Simulation summary

amorphous Al2O3 with 7.2 OH per nm², reaction O-[C4H12NSi]* + Hf(NMe2)4 → O-Hf(NMe2)3* + [C4H12NSi]NMe2 (Hf(NMe2)4 = tetrakis(dimethylamido)hafnium) at a full inhibitor layer of bis(dimethylamino)dimethylsilane (bound by SiMe2(NMe2)2 + H* → SiC4H12N* + C2H7N; 1.8 per nm²), less one molecule per cell,, 1.11 nm² cell
functional: HSE06-D3(BJ)//r2SCAN+rVV10
remark: not checked against measurements; crowded by its periodic images; from a constrained structure, not a true saddle; one patch of a glass that a learned potential made; the slab has a lower form
transition-state energy relative to the adsorbed state: 1.76 eV

H:Si0.5Ge0.5(100)-2×1 (two H per dimer, one on each atom), reaction Si-H* + Ti(OiPr)4 → Si-Ti(OiPr)3* + iPrOH (ligand exchange on a hydrogen-ended surface), 1.22 nm² slab cell
functional: HSE06-D3(BJ)//r2SCAN+rVV10
remark: not checked against measurements; crowded by its periodic images; one random arrangement of the alloy
forward reaction barrier from the adsorbed state: 1.12 eV
ETS relative to separated reactants: 0.12 eV
reverse barrier height with respect to the products in their adsorbed state: 0.43 eV

HF adsorbed on bare Mo(110), coverage 0.89 per nm², reacted: split into F (on Mo) and H (on Mo), 1 F-H bond opened
functional: vdW-DF2
remark: the same calculation in r2SCAN+rVV10 missed its lab check; other products may be lower
energy change on reactive adsorption of the gas-phase molecule (negative if exothermic): -1.96 eV

dissociation of adsorbed BH2OC(CF3)(CHC(CF3)(O)) into adsorbed BHOC(CF3)(CHC(CF3)(O)) and an adsorbed H atom on the (0001) surface of Ru
functional: harmonic transition-state theory on RPBE//rev-vdW-DF2
remark: DFT didn't follow the whole path
base-10 logarithm of the forward reaction rate constant in s⁻¹ at 200 °C: 11.7
base-10 logarithm of the forward reaction rate constant in s⁻¹ at 300 °C: 11.9
base-10 logarithm of the forward reaction rate constant in s⁻¹ at 400 °C: 12.0
base-10 logarithm of the per-site reverse rate constant in s⁻¹ at 300 °C and unit coverages: 8.6
log10 of the reactive sticking probability at 300 °C: -0.1

non-crystalline In–Ga–Zn oxide with [In]:[Ga]:[Zn] = 2:2:1, In atom (bonded to 6 O; 2.90 Å from the defect) at interstitial H (charge +1; as a hydroxyl; nearest metals Zn at 2.5 Å, Zn at 2.7 Å, Ga at 2.8 Å, In at 2.8 Å and In at 2.9 Å)
functional: r²SCAN
remark: not checked against measurements; a learned potential made the glass; without the cell's charged background, about 0.2 eV higher per unit of positive charge; with the core hole its sign may differ
In 1s binding energy shift without final-state effects, relative to the In average in the defect-free film: -0.17 eV
ΔEB(In 1s, initial state) with respect to the same site in the defect-free cell: 0.30 eV

neutral Be atom interacting with a neutral La atom in vacuum, lowest-energy state found, separate α and β spatial orbitals
functional: scalar-relativistic MP2
remark: less sure, as one determinant describes the pair poorly; unlike r2SCAN's
net number of unpaired electrons at 1.8 Å: 3

zirconium(IV) oxide [Pca2_1, No. 29], Cl interstitial
functional: HSE
remark: this charge state isn't settled
closest chlorine–oxygen distance, charge state +3: 1.60 angstrom
closest chlorine–zirconium distance, charge state -3: 2.41 angstrom

beta-trisilicon tetranitride, Ta incorporated on the Si sublattice, most stable geometry for each charge state
functional: HSE
remark: the supercell may bias an open shell's anisotropy; not checked against measurements
change in defect formation energy at -1.5% volumetric strain under hydrostatic deformation, charge state 0: 252 meV
change in defect formation energy at +1.5% volumetric strain under hydrostatic deformation, charge state 0: -249 meV
E_form(ε_biax = -2%) − E_form(ε_biax = 0), (001) plane, q = 0: 353 meV
E_form(ε_biax = +2%) − E_form(ε_biax = 0), (001) plane, q = 0: -378 meV
formation energy at -1% strain under [100] uniaxial stress relative to the unstrained crystal, charge state 0, energetically most favourable orientation: -9 meV
formation energy at +1% strain under [100] uniaxial stress relative to the unstrained crystal, charge state 0, energetically most favourable orientation: -116 meV

a-InGaZnO4 (low density, 5.53 g/cc), Zn atom (bonded to 4 O; 3.12 Å from the defect) at interstitial H (charge +1; as a hydroxyl; nearest metals Ga at 2.4 Å, Ga at 2.6 Å, Zn at 2.6 Å, Zn at 2.9 Å and Ga at 3.0 Å)
functional: LAK on r2SCAN geometries
remark: such values missed their lab check; a learned potential made the glass
⁶⁷Zn quadrupole coupling constant (C_Q): 35.6 MHz

vapor-phase elimination of atomic Cl from MoOClBr to give MoOBr
functional: PBE0-D3(BJ)//ωB97X-D3(BJ)
remark: not checked against measurements
BDE at 0 K: 4.39 eV

amorphous HfO2 with 6.7 OH/nm², reaction [C4H9S]* + HfCp(NMe2)3 → NMe2* + [C4H9S]Hf(C5H5)(NMe2)2 (HfCp(NMe2)3 = (cyclopentadienyl)tris(dimethylamido)hafnium) at a full inhibitor layer of butanethiol (bound by BuSH + OH* → C4H9S* + H2O; 3.3 per nm²), in-plane cell area 1.19 nm², pressure of the gas 10 Pa
functional: transition-state theory on rev-vdW-DF2//r2SCAN+rVV10
remark: not checked against measurements; from a constrained structure, not a true saddle; one patch of a glass that a learned potential made; with estimated vibrations
Arrhenius activation energy for reaction from the adsorbed state (250 °C): 1.51 eV
log10(k/s⁻¹) from the adsorbed state at 250 °C: -2.8
log10 of the reverse rate constant in s⁻¹ at 250 °C: 3.2
log10 of the reactive sticking coefficient at 250 °C: -16.0

non-crystalline In–Ga–Zn oxide with [In]:[Ga]:[Zn] = 4:2:3, O atom (bonded to 2 In and 1 Ga; 3.80 Å from the defect) at an O vacancy (charge 0; the missing O was bonded to 3 In and 1 Zn; nearest metals In at 1.7 Å, In at 2.1 Å, Zn at 2.4 Å, In at 2.7 Å and Zn at 3.1 Å)
functional: r²SCAN
remark: not checked against measurements; a learned potential made the glass; it may ionize in a larger cell; with the core hole its sign may differ
O 1s binding energy shift without final-state effects, relative to the O average in the defect-free film: 0.18 eV
ΔEB(O 1s, initial state) with respect to the same site in the defect-free cell: -0.11 eV

gas-phase reaction SnCl2(SMe2) → SnCl2 + Me2S
functional: a collision-limit estimate on ωB97M-V//PBE0-D3(BJ)
remark: not checked against measurements
log10(k∞,max/s⁻¹) at 200 °C: 8.9
log10(k∞,max/s⁻¹) at 300 °C: 10.5
log10(k∞,max/s⁻¹) at 400 °C: 11.6

germanium [Fd-3m, No. 227], constant hydrostatic P = −2 GPa, (111)[11-2] shear, other σij relaxed, stress and strain referenced to the state under P alone
functional: r²SCAN
true stress in shear at 21% strain: 5.89 GPa
true stress in shear at 24.5% strain: 6.17 GPa
true stress in shear at 28% strain: 6.34 GPa
true stress in shear at 31.5% strain: 6.35 GPa
true stress in shear at 35% strain: 6.32 GPa
true stress in shear at 38.5% strain: 6.26 GPa

SiN(C(CH3)(NCH(CH3)2))(CH(CH3)2) adsorbed on Si-terminated NiSi2(111)
functional: optB88-vdW//rev-vdW-DF2
remark: the same calculation in rev-vdW-DF2 missed its lab check
formation energy with CH4(g), NH3(g), SiH4(g) and H2(g) as reference species: 5.43 eV

a-GaZnO (Ga:Zn = 1:5), O atom (bonded to 3 Zn; 3.25 Å from the defect) at an O vacancy holding two H (charge 0; as two H on metals; the missing O was bonded to 4 Zn; nearest metals Zn at 1.7 Å, Zn at 1.8 Å, Zn at 2.8 Å, Zn at 2.9 Å and Zn at 3.7 Å)
functional: HSE06 on r2SCAN geometries
remark: such values missed their lab check; a learned potential made the glass
NQCC C_Q for ¹⁷O: 4.82 MHz